Q: What does r²SCAN+U give for NpMgEu$_2$O$_6$ (C2/m)?
A: The site-resolved magnetic moment (Eu) is 6.36 μB and the site-resolved magnetic moment (Np) is 1.81 μB.

Q: What does r²SCAN+U give for Co$_2$Mn$_3$FeP$_6$O$_{24}$ (P1)?
A: The site-resolved magnetic moment (Fe) is -4.01 μB.

Task: estimate the DFT (r2SCAN) result for EuCm3(PO4)4 (Cm).
Answer: site-resolved magnetic moment (Eu) 5.99 μB

Q: What does r²SCAN+rVV10 give for C$_9$H$_{14}$GdN$_3$O$_{10}$ (P$\bar{1}$)?
A: The site-resolved magnetic moment (Gd) is 6.89 μB.

Task: estimate the DFT (r2SCAN) result for PdCrV$_2$ (P4/mmm).
Answer: site-resolved magnetic moment (V) 1.50 μB, site-resolved magnetic moment (Cr) -1.66 μB and site-resolved magnetic moment (Pd) 0.15 μB

Task: estimate the DFT (r2SCAN) result for Sn$_4$Ti$_6$Pa (R$\bar{3}$m).
Answer: site-resolved magnetic moment (Pa) -0.88 μB and site-resolved magnetic moment (Ti) 0.74 μB

Q: What does DFT (r2SCAN) give for CaFeBN (P4/nmm)?
A: The site-resolved magnetic moment (Ca) is -0.03 μB, the site-resolved magnetic moment (Fe) is 2.28 μB and the site-resolved magnetic moment (B) is -0.03 μB.

Q: What does DFT (r2SCAN) give for Cu$_3$Ba$_2$O$_4$F$_2$ (I4/mmm)?
A: The site-resolved magnetic moment (O) is 0.09 μB.

Task: estimate the DFT (r2SCAN) result for Co$_9$TaSc$_2$ (R$\bar{3}$m).
Answer: site-resolved magnetic moment (Sc) -0.37 μB and site-resolved magnetic moment (Ta) -0.46 μB

Q: What does r²SCAN+U give for V$_3$CrZn$_2$O$_8$ (R$\bar{3}$)?
A: The site-resolved magnetic moment (Cr) is -2.41 μB and the site-resolved magnetic moment (V) is 1.52 μB.

Q: What does r²SCAN+U give for Pu$_3$NiRb$_2$O$_{12}$ (P$\bar{1}$)?
A: The site-resolved magnetic moment (Ni) is 1.63 μB.

Task: estimate the DFT (r2SCAN) result for Al$_2$Ni$_9$Zr (P4/mmm).
Answer: site-resolved magnetic moment (Zr) -0.04 μB